Simulation summary

r2SCAN molecular dynamics predicts that the recoil ejection of F from the surface of fluorinated α-Al2O3(0001), with 15.3 bridging F per nm² (kick 50° from the outward normal at a random open azimuth to the F atom, which has 2 F-Al bonds to the surface and is outermost, 1.37 nm² cell at 0 K) (remark: not checked against measurements; from the kinematics of one elastic head-on hit from behind, so not a sputtering threshold) has a He ion energy at which the maximum energy transfer equals the threshold recoil energy of 22.9 eV, a Ne ion energy at which the maximum energy transfer equals the threshold recoil energy of 13.2 eV, an Ar ion energy at which the maximum energy transfer equals the threshold recoil energy of 15.1 eV, a Kr ion energy at which the maximum energy transfer equals the threshold recoil energy of 21.9 eV, a Xe ion energy at which the maximum energy transfer equals the threshold recoil energy of 29.8 eV and a critical electron-beam energy for recoil ejection of 104 keV.
r2SCAN molecular dynamics gives the recoil ejection of Ti from the surface of initially bare TiN(100), then modified (added O: 22.4 per nm²) (kick along the outward normal to the Ti atom, which has 5 Ti-O bonds to the surface and lies 2.15 Å below the highest atom, 0.71 nm² cell at 0 K) (remark: not checked against measurements; the free atom's calculated spin isn't the real one's; from the kinematics of one elastic head-on hit from behind, so not a sputtering threshold) a He ion energy at which the maximum energy transfer equals the threshold recoil energy of 50.4 eV, a Ne ion energy at which the maximum energy transfer equals the threshold recoil energy of 17.2 eV, an Ar ion energy at which the maximum energy transfer equals the threshold recoil energy of 14.5 eV, a Kr ion energy at which the maximum energy transfer equals the threshold recoil energy of 15.5 eV, a Xe ion energy at which the maximum energy transfer equals the threshold recoil energy of 18.3 eV and a critical electron-beam energy for recoil ejection of 251 keV.
r2SCAN molecular dynamics gives the recoil ejection of Zn from the surface of fluorinated wurtzite ZnO(0001), with 5.6 bridging F per nm² (kick along the outward normal to the Zn atom, which has 3 Zn-O and 2 Zn-F bonds to the surface and lies 1.10 Å below the highest atom, 1.08 nm² cell at 0 K) (remark: not checked against measurements; may be off, as the trajectory didn't conserve energy well; it passes close to another atom; from the kinematics of one elastic head-on hit from behind, so not a sputtering threshold) a He ion energy at which the maximum energy transfer equals the threshold recoil energy of 26.1 eV, a Ne ion energy at which the maximum energy transfer equals the threshold recoil energy of 7.88 eV, an Ar ion energy at which the maximum energy transfer equals the threshold recoil energy of 6.03 eV, a Kr ion energy at which the maximum energy transfer equals the threshold recoil energy of 5.77 eV, a Xe ion energy at which the maximum energy transfer equals the threshold recoil energy of 6.40 eV and a critical electron-beam energy for recoil ejection of 148 keV.
r2SCAN molecular dynamics predicts that the recoil ejection of H from the surface of initially clean W(110) with 10.6 H atoms added per nm² (momentum imparted along the outward normal to the topmost atom, H, held to the surface by 3 H-W bonds, 0.85 nm² surface cell at 0 K) (remark: this method missed its lab check on differences between elements' cohesive energies; from the kinematics of one elastic head-on hit from behind, so not a sputtering threshold) has a He ion energy at which the maximum energy transfer equals the threshold recoil energy of 5.23 eV, a Ne ion energy at which the maximum energy transfer equals the threshold recoil energy of 18.6 eV, an Ar ion energy at which the maximum energy transfer equals the threshold recoil energy of 35.0 eV, a Kr ion energy at which the maximum energy transfer equals the threshold recoil energy of 71.6 eV, a Xe ion energy at which the maximum energy transfer equals the threshold recoil energy of 111 eV and a critical electron-beam energy for recoil ejection of 1.54 keV.
r2SCAN molecular dynamics gives the recoil ejection of H from the surface of p(2×2)-reconstructed Si(100) slab (initially adsorbate-free, tilted dimers) with H added at a surface density of 8.5 nm⁻² (momentum imparted along the outward normal to the topmost atom, H, held to the surface by 1 H-Si bond, 1.18 nm² surface cell at 0 K) (remark: this method missed its lab check on differences between elements' cohesive energies; from the kinematics of one elastic head-on hit from behind, so not a sputtering threshold) a He ion energy at which the maximum energy transfer equals the threshold recoil energy of 5.61 eV, a Ne ion energy at which the maximum energy transfer equals the threshold recoil energy of 19.9 eV, an Ar ion energy at which the maximum energy transfer equals the threshold recoil energy of 37.5 eV, a Kr ion energy at which the maximum energy transfer equals the threshold recoil energy of 76.7 eV, a Xe ion energy at which the maximum energy transfer equals the threshold recoil energy of 119 eV and a critical electron-beam energy for recoil ejection of 1.66 keV.